Calculated properties

crystal & space group & system & functional & remark & ¹¹B isotropic HFCC [MHz] & A_dip(¹¹B) (A∥ = A_iso + 2A_dip) [MHz] \\
\hline
BN & F-43m & C on B's site next to Si on B's site, charge +1, spin 1/2, about Cs symmetry, nucleus: B with 4 N at 1.55 to 1.61 Å, 2.58 Å from the atom with the most spin, mean of 2 alike & r2SCAN on HSE06 geometries & this charge is never the stable one; in a test radical the isotropic part was over 25% off the all-electron value & 5.49 & 1.26 \\